revM06 predicts that 2H-SrNiO3 (pressure: 6 GPa) has a lowest photon energy hν with α ≥ 10 μm⁻¹ of 5.465 eV, a R(589 nm) of 14.50 %, a RI at 589 nm of 2.230, a k at 589 nm of 0.000, a RI at 193 nm of 2.324 and a k at 193 nm of 1.606.
PBEsol gives K2NiF4-type Ca2GeO4 (space group I4/mmm, no. 139) (-0.75% isotropic strain within the (100) plane) a lowest photon energy hν with α ≥ 10 μm⁻¹ of 4.845 eV, a R(589 nm) of 12.20 %, a RI at 589 nm of 2.073, a k at 589 nm of 0.000, a RI at 193 nm of 2.514 and a k at 193 nm of 0.977.
N12-SX predicts that orthorhombic perovskite ZnGeO3 has a lowest photon energy hν with α ≥ 10 μm⁻¹ of 5.222 eV, a R(589 nm) of 10.57 %, a RI at 589 nm of 1.963, a k at 589 nm of 0.000, a RI at 193 nm of 2.228 and a k at 193 nm of 0.303.
r²SCAN predicts that rhombohedral YLuC3N6 (space group R3, no. 146) (fixed LuScC3N6 cell) has a lowest photon energy hν with α ≥ 10 μm⁻¹ of 4.232 eV, a R(589 nm) of 12.78 %, a RI at 589 nm of 2.113, a k at 589 nm of 0.000, a RI at 193 nm of 1.789 and a k at 193 nm of 1.357.
PBEsol gives trigonal lithium silver fluoride (Li2AgF3) (space group P-3m1, no. 164) (pressure: 3 GPa) a lowest photon energy hν with α ≥ 10 μm⁻¹ of 3.737 eV, a R(589 nm) of 9.725 %, a RI at 589 nm of 1.906, a k at 589 nm of 0.000, a RI at 193 nm of 1.300 and a k at 193 nm of 0.637.
HSE06 predicts that tetragonal ordered Sn0.25Ge0.5Si0.25S2 (space group P-4, no. 81) (fixed SnGe2SiSe8 cell) has a lowest photon energy hν with α ≥ 10 μm⁻¹ of 3.625 eV, a R(589 nm) of 17.67 %, a RI at 589 nm of 2.450, a k at 589 nm of 0.000, a RI at 193 nm of 2.327 and a k at 193 nm of 1.831.
HSE06 gives trigonal sodium lanthanum arsenide (Na3LaAs2) (space group P-3m1, no. 164) a lowest photon energy hν with α ≥ 10 μm⁻¹ of 2.165 eV, a R(589 nm) of 37.60 %, a RI at 589 nm of 4.148, a k at 589 nm of 0.298, a RI at 193 nm of 0.988 and a k at 193 nm of 1.947.
HSE06+D3(BJ) gives monoclinic HCl3 (space group P21/m, no. 11) a lowest photon energy hν with α ≥ 10 μm⁻¹ of 4.553 eV, a R(589 nm) of 7.491 %, a RI at 589 nm of 1.754, a k at 589 nm of 0.000, a RI at 193 nm of 1.653 and a k at 193 nm of 0.037.